With HSE06, we obtain for a neutral In vacancy in Sc4InBiN2 [P-6m2] (32-atom cell, from the pure elements) (remark: doubtful: it includes the strain energy of another functional's geometry) a defect formation energy of 2.39 eV. With HSE06, we obtain for the point defect Va_Se⁰ (next to 3 Cd and 1 Zn) in trigonal CdMgSe₃Zn [#156] (48-atom simulation cell, with respect to the elemental phases) (remark: doubtful: it includes the strain energy of another functional's geometry) a defect formation energy of 2.88 eV. Calculations on a neutral O vacancy (site 10 of 14) in α-Y2Si2O7 [P-1] (44-atom cell, from the pure elements) with LDA (remark: doubtful: it includes the strain energy of another functional's geometry) yield a defect formation energy of 6.33 eV. With r2SCAN+D4, we obtain for the point defect Va_Si⁰ in hexagonal Cu₅Si [#189] (supercell of 36 atoms, under silicon-rich conditions) a defect formation energy of 1.58 eV.